Formula & Space group & System & Theory & Remark & Result \\
\hline
Bi2RbBr7 (110) surface & No. 2 & 12.7 Å film & r2SCAN & - & valence band maximum below the vacuum level 5.9 eV \\
BaCaNi2Si2 & P4mm & Lu substituting for Ba, 1 in 4 & r2SCAN & - & length of lattice vector a 3.971 Å; unit cell dimension c 8.265 Å; average bond length at the dopant site (8 nearest neighbors) 2.900 Å; volume change per atom -6.636 % \\
inverse spinel magnesium indium oxide & No. 74 & Cd dopant on an In site (6-fold site), 1 in 8 & r2SCAN & - & theoretical widest DOS gap near the Fermi level EF 1.449 eV; theoretical E_LUMO − E_HOMO 0.000 eV \\
CaZr5N6 & C2/m & (010) surface, 4.9 Å film & PBEsol & doubtful & electronic DOS in a window of about ±0.2 eV centered on the Fermi energy 0.376 states/eV per atom \\
Y2CoZn & P4/mmm & (110) surface, 4.8 Å film & MACE-MPA-0 (machine-learned potential) & - & surface energy σ 0.9 J/m² \\
BaNa2SiSe4 (100) surface & No. 121 & 11.1 Å film & AM05 & - & valence band maximum below the vacuum level 5.4 eV \\
Ga2PtMg6 (10-10) surface & No. 189 & 20.1 Å film & BEEF-vdW & - & electron work function 4.0 eV \\
Co4TaZr & No. 216 & Hf dopant on a Zr site, 1 in 4 & r2SCAN & - & length of lattice vector a 6.838 Å; average bond length at the dopant site (16 nearest neighbors) 2.859 Å; volume change per atom -0.318 % \\
AgPt2Se3 & No. 164 & - & LDA & doubtful: it includes the strain energy of another functional's geometry & E_f -0.3 eV/atom \\
AlSiP3 (100) surface & No. 62 & 5.9 Å film & PBEsol+D3(BJ) & doubtful: the cells may differ in a second way, such as a distortion that only some of them made, so their differences needn't come from the stated change & valence band maximum below the vacuum level 5.2 eV \\
Pt5Se7Te3 & Cm & sheet, 1 layer & LDA & - & theoretical band gap 0.9 eV \\
NbScSi (100) surface & No. 129 & 7.7 Å film & r²SCAN+rVV10 & - & electronic DOS in a window of about ±0.2 eV centered on the Fermi energy 1.071 states/eV per atom \\